Compound & Space group & System & Theory & Result & experiment \\
\hline
hexagonal BaPdO$_{3}$ & P6$_{3}$/mmc, hexagonal & - & r2SCAN & modulus of elasticity in shear 59 GPa; E 152 GPa & - \\
type-II clathrate silicon & - & - & r2SCAN & modulus of elasticity in shear 50 GPa; E 125 GPa & Si (diamond, Fd-3m): Young's modulus = 160 GPa; Si (phase not stated): shear modulus = 66.5 GPa (isotropic average) \\
monoclinic Cs$_{6}$InAs$_{3}$ & P2$_{1}$/m, monoclinic & (10$\bar{1}$)-oriented surface & r2SCAN & molecular H$_{2}$ adsorption energy (DFT, r2SCAN) -0.07 eV & - \\
triclinic CsK$_{2}$SnBS$_{5}$ & P$\bar{1}$, triclinic & - & r2SCAN+rVV10 & mean atomic volume 28.1 Å³ per atom & - \\
cubic Ca$_{4}$IrSn$_{12}$ & Im$\bar{3}$m, cubic & face: (1 0 0) & r2SCAN, with faces that a learned potential relaxed and DFT didn't & formation energy of a 5 nm nanoparticle from MLIP-relaxed slabs (no DFT relaxation) -0.200 eV per atom & - \\
trigonal La$_{2}$RuIr$_{5}$ & P$\bar{3}$m1, trigonal & (10$\bar{1}$1)-oriented surface & r2SCAN+rVV10 & surface energy σ 2.18 J/m2 & - \\
ScZr2TlC2S2 & R-3m & - & r2SCAN & bulk modulus 105 GPa & - \\
cubic In$_{3}$AlAs$_{4}$ & P$\bar{4}$3m, cubic & - & HSE06+D3 & theoretical energy band gap 1.23 eV & - \\